Computed values

crystal & symmetry & theory & result \\
\hline
cubic CsBe2H5 & P4_132 & r2SCAN meta-GGA & rigidity modulus 18.2 GPa; E 43.7 GPa; negative ratio of transverse to axial strain 0.20; calculated density 2.59 g/cm3; inverse volume compressibility 24.2 GPa; universal elastic anisotropy index 0.20 \\
chalcopyrite CdGeAs2 & I-42d & r2SCAN+rVV10 & avg. Bader vol. (Cd) 22.9 Å³; avg. Bader vol. (Ge) 19.4 Å³; avg. Bader vol. (As) 28.7 Å³ \\
phenakite-type Li2BeF4 & - & r2SCAN meta-GGA & rigidity modulus 18.6 GPa; E 50.0 GPa; negative ratio of transverse to axial strain 0.35; calculated density 2.19 g/cm3; inverse volume compressibility 53.9 GPa; universal elastic anisotropy index 0.40 \\
monoclinic C10H10N2O2S & Cc & r2SCAN+rVV10 & average partial charge on carbon by Bader partitioning 0.36 e; average partial charge on hydrogen by Bader partitioning 0.12 e; average partial charge on oxygen by Bader partitioning -1.19 e; average partial charge on nitrogen by Bader partitioning -1.31 e; average partial charge on sulfur by Bader partitioning 0.19 e \\